Compound & Space group & Case & Theory & Remark & Result \\
\hline
tetragonal LiAlO$_{2}$ & No. 141 & (110) surface, 8.2-Å-thick slab & LDA & - & ionisation energy 6.1 eV \\
rhombohedral Cd$_{4}$Zn$_{3}$S$_{5}$Te$_{2}$ & No. 160 & neutral Te$_\text{Cd}$ center (site 2 of 4), 42-atom supercell, elemental reference states & vdW-DF2 & doubtful: it includes the strain energy of another functional's geometry & formation enthalpy 3.4 eV \\
Hf3Au2Al & Fd-3m & neutral Al vacancy, 24-atom cell, from the pure elements & r2SCAN+SOC & - & formation enthalpy 2.4 eV \\
Ba2H3I & P-3m1 & - & HSE06 & - & mean atomic volume 24 Å3/atom \\
Ca10N4Se3S & P1 & - & r2SCAN+D4 & - & mean atomic volume 21 Å3/atom \\
triclinic Zr$_{8}$ZnN$_{4}$ & No. 2 & neutral Zn$_\text{i}$ center, 26-atom supercell, elemental reference states & r2SCAN+D3(BJ)-ATM & - & formation enthalpy 1.3 eV \\
rhombohedral Ba$_{4}$N$_{2}$HBr & No. 166 & (11$\bar{2}$0) surface, 4.0-Å-thick slab & HSE06 & - & calculated band gap 1.7 eV \\
rhombohedral Au$_{6}$CuSn$_{12}$ & No. 148 & - & SevenNet-l3i5 (machine-learned potential) & - & single-crystal elastic constant C44 7.23 GPa; Voigt-Reuss-Hill Poisson ratio ν$_{VRH}$ 0.437; polycrystalline longitudinal elastic wave velocity v$_{l}$ 2.745 km/s; polycrystalline transverse sound velocity 0.916 km/s; θ$_{D}$ from the mean sound velocity 103.8 K \\
tetragonal Nb$_{5}$Mo$_{4}$ & No. 139 & (110) surface, 20.4-Å-thick slab & BEEF-vdW & - & calculated band gap 0.0 eV \\
monoclinic CuIn$_{2}$Se$_{3}$Cl & No. 8 & - & r2SCAN & - & unit cell dimension a 13.47 angstrom; unit-cell parameter b 4.116 angstrom; c-axis lattice parameter 7.066 angstrom; mass density 4.855 g cm⁻³; ⟨d$_{NN}$⟩ 2.455 angstrom; angle β between the conventional lattice vectors a and c 98.95 degrees \\
rhombohedral SrNiCu$_{2}$Ga$_{4}$ & No. 166 & - & SG4 & - & electronic density of states near the Fermi level (within about 0.4 eV) 0.368 states/eV per atom \\
monoclinic Pb$_{2}$CdSeTe$_{2}$ & No. 12 & - & PBEsol & - & bulk modulus 42 GPa \\
ScAuAg & - & (110) film, about 7 Å thick, with Pd for the outermost Ag & HSE06 & - & E$_{vac}$ − E$_{F}$ 3.8 eV \\
orthorhombic Ba$_{2}$In$_{2}$O$_{5}$ & No. 25 & neutral v$_\text{In}$ center (6-fold site), supercell size: 36 atoms & r2SCAN+D4 & - & net spin magnetization integrated over the cell 3 Bohr magnetons; largest local spin magnetic moment μ$_{spin}$ 0.600 Bohr magnetons \\
rhombohedral In$_{2}$Te$_{3}$ & No. 167 & (0001) surface, 13.3-Å-thick slab & PBEsol & doubtful & E$_{vac}$ − E$_{F}$ 5.5 eV \\
cubic Sc$_{6}$In$_{2}$O & No. 225 & (111) surface, 10.3-Å-thick slab & r2SCAN & - & electronic density of states near the Fermi level (within about 0.2 eV) 1.275 states/eV per atom \\
La6MoO12 & R-3 & P substituting for O (next to 4 La), 1 in 24 & r2SCAN+D3(BJ)-ATM & - & calculated maximum gap around the Fermi energy 0.982 eV; calculated gap between the highest occupied and lowest unoccupied levels 0.982 eV \\
tetragonal Ta$_{3}$Mo & No. 129 & - & r2SCAN & - & mean atomic volume 17 Å3/atom \\
orthorhombic Ag$_{2}$Te$_{2}$O$_{7}$ & No. 74 & Nb$_\text{Te}$ center (site 2 of 2), 1 out of 8 & r2SCAN+SOC & - & electronic density of states near the Fermi level (within about 0.4 eV) 0.337 states/eV per atom \\
trigonal KMnSbI$_{6}$ & No. 149 & neutral K$_\text{i}$ center, supercell size: 27 atoms & LDA & doubtful: the moment doesn't fit the electron count, so bands are partly filled on this k-mesh & net spin magnetization integrated over the cell 14.48 Bohr magnetons; largest local spin magnetic moment μ$_{spin}$ 4.629 Bohr magnetons \\
tetragonal Ca$_{2}$BiF & No. 129 & (100) surface, 11.6-Å-thick slab & PBEsol & - & E$_{surf}$ 0.6 J/m² \\
triclinic Pb$_{3}$CdSSe$_{3}$ & No. 1 & Cu$_\text{Cd}$ center, 1 out of 4 & r2SCAN & - & energy of substitution 1.7 eV \\
orthorhombic Sr$_{6}$IrRh & No. 38 & neutral v$_\text{Sr}$ center (site 3 of 4), 24-atom supercell, elemental reference states & PET-OMat-S (machine-learned potential) & - & formation enthalpy 1.3 eV \\
trigonal MgCd$_{7}$Se$_{4}$Te$_{4}$ & No. 156 & neutral Se$_\text{Te}$ center (site 1 of 4), supercell size: 48 atoms & r2SCAN0 & - & calculated maximum gap around the Fermi energy 2.067 eV; calculated gap between the highest occupied and lowest unoccupied levels 2.067 eV \\
Zr2AuZn & P4/mmm & (110) surface, 8.7 Å film & HSE06 & - & E$_{vac}$ − E$_{F}$ 3.8 eV \\
tetragonal Hf$_{4}$AlP & No. 97 & (100) surface, 16.3-Å-thick slab & r2SCAN & - & E$_{vac}$ − E$_{F}$ 3.1 eV \\
tetragonal CaCu$_{2}$As$_{2}$ & No. 129 & (100) surface, 4.1-Å-thick slab & SevenNet-0 (machine-learned potential) & - & E$_{surf}$ 0.6 J/m² \\
YNi2Sb2 & P4/nmm & - & r2SCAN+rVV10 & - & formation energy -0.6 eV atom⁻¹ \\
Co2Pt4Ni3 & C2/m & (001) surface, 12.8 Å film & HSE06 & - & electronic density of states near the Fermi level (within about 0.2 eV) 0.334 states/eV per atom; degree of spin polarisation around E$_{F}$ -23.78 %; largest local spin magnetic moment μ$_{spin}$ 2.341 Bohr magnetons \\
monoclinic CaPb$_{2}$O$_{2}$Cl$_{2}$ & No. 12 & - & rVV10 & - & lowest q = 0 optical phonon frequency ν$_{opt}$ (minus sign if imaginary) 52.39 cm-1 \\
tetragonal CoAl$_{2}$ & No. 123 & neutral Co$_\text{i}$ center, supercell size: 24 atoms & BEEF-vdW & - & electronic density of states near the Fermi level (within about 0.4 eV) 0.464 states/eV per atom \\
Au2In2SnBi & R3m & (11-20) surface, 9.3 Å film & r2SCAN+SOC & - & E$_{vac}$ − E$_{F}$ 4.3 eV \\